First-principles data

Hf2Sn2S3Te4Se (space group Pm, No. 6); r²SCAN+D3(BJ); mean density of states in a window of roughly ±0.4 eV centred on E_F 0.249 states/eV per atom; energy of mixing ΔE_mix (reference states: Hf2Sn2S3Se5 and Hf2Sn2S3Te5, both in space group Pm) -6.619 meV/atom
rock-salt TiC, neutral Ti monovacancy, 32-atom simulation cell; WC; mean density of states in a window of roughly ±0.4 eV centred on E_F 0.251 states/eV per atom
Hf3ZrTi2N6 (space group P-1, No. 2); r²SCAN+SOC; mean density of states in a window of roughly ±0.4 eV centred on E_F 0.367 states/eV per atom
ordered Ga0.5Al0.5 (space group R-3m, No. 166); PBEsol (remark: doubtful); mean density of states in a window of roughly ±0.4 eV centred on E_F 0.368 states/eV per atom
Y2CoGa8 (space group Cmmm, No. 65), Al substitutional on Ga (site 3 of 3), site fraction 1/24; r²SCAN; mean density of states in a window of roughly ±0.4 eV centred on E_F 0.294 states/eV per atom
Pt4Se5Te3 (space group P3m1); PBE+D3(BJ); mean density of states in a window of roughly ±0.4 eV centred on E_F 0.332 states/eV per atom
CrB-type TaB, neutral native B interstitial, 28-atom simulation cell; r²SCAN; mean density of states in a window of roughly ±0.4 eV centred on E_F 0.217 states/eV per atom
HfZrCrN3 (space group P3m1, No. 156), neutral H interstitial, 24-atom simulation cell; LDA; mean density of states in a window of roughly ±0.4 eV centred on E_F 0.326 states/eV per atom; electron spin polarization in an energy window around E_F -7.27 %; cell spin magnetic moment 7.707 μB; largest local magnetic moment (spin contribution) 1.944 μB
W2As3 (space group C2/m, No. 12), Si substitutional on As (site 2 of 3), 8.33% Si doping; revPBE; mean density of states in a window of roughly ±0.4 eV centred on E_F 0.407 states/eV per atom
Ag2CuAl9 (space group P4/mmm, No. 123), neutral Al monovacancy (site 3 of 4), 24-atom simulation cell; r²SCAN (remark: doubtful); mean density of states in a window of roughly ±0.4 eV centred on E_F 0.344 states/eV per atom
MgAg2Al (space group Fm-3m), Au substituting for Ag, 1 in 16; LDA; mean density of states in a window of roughly ±0.4 eV centred on E_F 0.247 states/eV per atom
PbCdTe2 (space group R-3m, No. 166); PBEsol (remark: doubtful: the average over energy may be far from the value at the Fermi level itself, and can even change the other way); mean density of states in a window of roughly ±0.4 eV centred on E_F 0.162 states/eV per atom
CuZr2Sb3 (space group P-4m2, No. 115), neutral Sb monovacancy (8-fold site), 24-atom simulation cell; PBE; mean density of states in a window of roughly ±0.4 eV centred on E_F 0.622 states/eV per atom
Pt2Si3 (space group P63/mmc); PBE; mean density of states in a window of roughly ±0.4 eV centred on E_F 0.266 states/eV per atom
Nb3Sb (space group P42/mmc), neutral Nb-on-Sb antisite, under -2.4% of biaxial strain in the (001) plane, 32-atom cell; PBE; mean density of states in a window of roughly ±0.4 eV centred on E_F 0.636 states/eV per atom
ReO3 (space group P6322), under +1.5% of biaxial strain in the (0001) plane; r²SCAN; mean density of states in a window of roughly ±0.4 eV centred on E_F 0.256 states/eV per atom